First-principles data

| crystal | case | theory | remark | result |
|---|---|---|---|---|
| unpassivated Si(111) surface in the 2×2 adatom–rest-atom structure | surface Si atom (bonded to 3 Si, and to Cl of the adsorbate; 0.3 Å above the adsorbate-free surface's top heavy atom) beside reacted BCl3 (split into BCl2 (on Si) and Cl (on Si)), 0.65 nm⁻² coverage | r²SCAN ΔSCF on r²SCAN+rVV10 geometries | its lab check passed, but had no case like this; the real surface's full reconstruction is left out; other products may be lower | Si 2p3/2 BE (vs. E_vac of the adsorbate-free surface, one-point calibration to experiment) 105.28 eV; XPS chemical shift of Si 2p3/2 from the substrate component 1.20 eV; initial-state term of ΔE_B(Si 2p3/2) relative to the substrate line 1.26 eV; ΔBE_final(Si 2p3/2) vs. substrate peak -0.06 eV |
| bare Si0.5Ge0.5(100) in the p(2×2) buckled-dimer reconstruction | Si atom (in Cl5Si2; bonded to 3 Cl and Si) of reacted Si2Cl6 (split into Cl5Si2 (on Ge) and Cl (on Si)), 0.82 nm⁻² coverage | PBEsol ΔSCF on r²SCAN+rVV10 geometries | its lab check passed, but had no case like this; one random arrangement of the alloy; other products may be lower | Si 2p3/2 BE (vs. E_vac of the adsorbate-free surface, one-point calibration to experiment) 107.56 eV; XPS chemical shift of Si 2p3/2 from the substrate component 3.27 eV |